Computed values

- HgTl2S (space group R3m): r2SCAN+rVV10 mercury 5d occupation number per atom 10, EF-referenced center of mass of the occupied Hg 5d partial DOS -7.19 eV, thallium 6s occupation number per atom 1.8, EF-referenced center of mass of the occupied Tl 6s partial DOS -5.52 eV, thallium 6p occupation number per atom 1.3, sulfur 3p occupation number per atom 4.6
- La4YMg (space group P4/mmm): DFT-r2SCAN lanthanum 5d occupation number per atom 2.4, EF-referenced center of mass of the occupied La 5d partial DOS -0.94 eV, lanthanum 4f occupation number per atom 0.1, EF-referenced center of mass of the occupied La 4f partial DOS -0.63 eV, yttrium 4d occupation number per atom 1.8, EF-referenced center of mass of the occupied Y 4d partial DOS -0.85 eV
- Ni3VSe3S (space group R3m): DFT-r2SCAN nickel 3d occupation number per atom 8.7, EF-referenced center of mass of the occupied Ni 3d partial DOS -1.94 eV, vanadium 3d occupation number per atom 4.0, EF-referenced center of mass of the occupied V 3d partial DOS -2.50 eV, selenium 4p occupation number per atom 4.5, EF-referenced center of mass of the occupied Se 4p partial DOS -3.94 eV
- Sc6As2P3Se (space group C2/m): DFT-r2SCAN phosphorus 3p occupation number per atom 4.1, EF-referenced center of mass of the occupied P 3p partial DOS -3.19 eV, selenium 4p occupation number per atom 4.8, EF-referenced center of mass of the occupied Se 4p partial DOS -4.53 eV
- Ti10Sn3Sb3 (space group P-62m): DFT-r2SCAN titanium 3d occupation number per atom 3.0, EF-referenced center of mass of the occupied Ti 3d partial DOS -1.49 eV, tin 5s occupation number per atom 1.4, EF-referenced center of mass of the occupied Sn 5s partial DOS -8.15 eV, tin 5p occupation number per atom 3.2, EF-referenced center of mass of the occupied Sn 5p partial DOS -3.09 eV
- AgAuO2 (space group I4_122): DFT-r2SCAN silver 4d occupation number per atom 9.7, EF-referenced center of mass of the occupied Ag 4d partial DOS -3.05 eV, gold 5d occupation number per atom 8.9, EF-referenced center of mass of the occupied Au 5d partial DOS -4.68 eV, oxygen 2p occupation number per atom 4.9, EF-referenced center of mass of the occupied O 2p partial DOS -4.57 eV
- SrAg2Sb2 (space group I4/mmm): r2SCAN+rVV10 silver 4d occupation number per atom 9.9, EF-referenced center of mass of the occupied Ag 4d partial DOS -5.28 eV, antimony 5s occupation number per atom 1.8, EF-referenced center of mass of the occupied Sb 5s partial DOS -9.86 eV, antimony 5p occupation number per atom 4.1, EF-referenced center of mass of the occupied Sb 5p partial DOS -3.24 eV
- Cs2CdI2Cl2 (space group I4/mmm): r2SCAN+rVV10 chlorine 3p occupation number per atom 5.7, VBM-referenced center of mass of the occupied Cl 3p partial DOS -1.80 eV
- RbTlZnI4 (space group P21/m): r2SCAN+rVV10 rubidium 4p occupation number per atom 6.0, VBM-referenced center of mass of the occupied Rb 4p partial DOS -9.91 eV, thallium 6s occupation number per atom 2.0, VBM-referenced center of mass of the occupied Tl 6s partial DOS -3.91 eV, thallium 6p occupation number per atom 0.9, zinc 3d occupation number per atom 10
- Ta4Nb3Re (space group P4/mmm): DFT-r2SCAN tantalum 5d occupation number per atom 3.9, EF-referenced center of mass of the occupied Ta 5d partial DOS -1.92 eV, niobium 4d occupation number per atom 4.3, EF-referenced center of mass of the occupied Nb 4d partial DOS -1.73 eV, rhenium 5d occupation number per atom 6.0, EF-referenced center of mass of the occupied Re 5d partial DOS -2.58 eV
- MgNi2RhN (space group P4/mmm): DFT-r2SCAN nickel 3d occupation number per atom 8.8, EF-referenced center of mass of the occupied Ni 3d partial DOS -1.97 eV, rhodium 4d occupation number per atom 8.4, EF-referenced center of mass of the occupied Rh 4d partial DOS -2.80 eV, nitrogen 2p occupation number per atom 4.2, EF-referenced center of mass of the occupied N 2p partial DOS -6.84 eV
- ScNi4In (space group F-43m): DFT-r2SCAN scandium 3d occupation number per atom 2.0, EF-referenced center of mass of the occupied Sc 3d partial DOS -2.52 eV, nickel 3d occupation number per atom 8.9, EF-referenced center of mass of the occupied Ni 3d partial DOS -1.98 eV, indium 5s occupation number per atom 1.3, EF-referenced center of mass of the occupied In 5s partial DOS -6.85 eV
- YTa2Si2 (space group I4/mmm): DFT-r2SCAN yttrium 4d occupation number per atom 2.1, EF-referenced center of mass of the occupied Y 4d partial DOS -2.71 eV, tantalum 5d occupation number per atom 4.1, EF-referenced center of mass of the occupied Ta 5d partial DOS -2.25 eV, silicon 3p occupation number per atom 3.0, EF-referenced center of mass of the occupied Si 3p partial DOS -3.40 eV
- NbCoIrAl (space group F-43m): DFT-r2SCAN aluminum 3p occupation number per atom 2.5, EF-referenced center of mass of the occupied Al 3p partial DOS -3.86 eV
- YRu2GeP (space group I4mm): DFT-r2SCAN germanium 4p occupation number per atom 2.8, EF-referenced center of mass of the occupied Ge 4p partial DOS -3.98 eV, phosphorus 3p occupation number per atom 3.4, EF-referenced center of mass of the occupied P 3p partial DOS -5.10 eV
- BaZr2F10 (space group C2/c): DFT-r2SCAN barium 5p occupation number per atom 6.0, VBM-referenced center of mass of the occupied Ba 5p partial DOS -8.14 eV, zirconium 4d occupation number per atom 1.5, VBM-referenced center of mass of the occupied Zr 4d partial DOS -2.65 eV, fluorine 2p occupation number per atom 5.6, VBM-referenced center of mass of the occupied F 2p partial DOS -1.47 eV